Fe5Sn (P-3m1), (10-10) surface, 14.2 Å film
functional: HISS
net moment: 2.44 μB per atom

Pb3Cd2S5 (C2/m, No. 12), Vac_S^{0} center (site 3 of 3), pure-element reservoirs, 30-atom supercell
functional: GGA-PBEsol
defect formation energy: 2.03 eV

Ti4C2GeSn (P-6m2), (11-20) surface, 7.8 Å film
functional: HSE
remark: doubtful: it includes the strain energy of another functional's geometry
surface energy: 2.29 J/m²

TiRhCu (I4mm, No. 107), (110) slab, thickness t = 11.1 Å
functional: BLYP
work function: 4.11 eV

IrCo3Ni (Cm, No. 8)
functional: r²SCAN
calculated band gap: 0.00 eV

NbTi2Si2C5 (P3m1), Ge substituting for C (next to 3 Si and 1 Ti), 1 in 15
functional: GGA-PBEsol
substitution energy: 1.44 eV

EuCuGa2 (Cmcm, No. 63)
functional: MACE-MPA-0 (machine-learned potential)
elastic Debye temperature: 227.6 K

K3HfTa2O9 (P-3m1, No. 164), Vac_K^{0} center (site 1 of 2), simulation box of 45 atoms
functional: HSE
density of states within about 0.4 eV of the Fermi level: 0.378 states/eV per atom

Sc6S5 (C2/m, No. 12), (110) slab, thickness t = 15.5 Å
functional: r2SCAN+D3(BJ)
surface energy: 1.48 J/m²

Zn6SiGe2O12 (P1)
functional: r2SCAN-L
remark: doubtful: it includes the strain energy of another functional's geometry
energy of formation: -1.82 eV per atom

Y3Sc3In2N8 (P2/m, No. 10)
functional: WC
mean electron mass: 0.27 electron masses

ordered CdS0.375Se0.625 (P3m1, No. 156), Vac_S^{0} center (site 3 of 3), pure-element reservoirs, 48-atom supercell
functional: HSE
defect formation energy: 3.14 eV